Computed values

[diffusion Monte Carlo on cohesion (with LDA's fixed nodes)] Y2Si3O3N4 [P-421m]: DMC cohesive energy = 6.58 eV/atom
[diffusion Monte Carlo on cohesion (with LDA's fixed nodes)] SrCaAl4O8 [P21]: DMC cohesive energy = 6.21 eV/atom
[diffusion Monte Carlo on cohesion (with LDA's fixed nodes)] Al2SbP [I-42d]: DMC cohesive energy = 3.76 eV/atom
[diffusion Monte Carlo on cohesion (with LDA's fixed nodes)] Sr2Mg2P3 [C2/m]: DMC cohesive energy = 3.53 eV/atom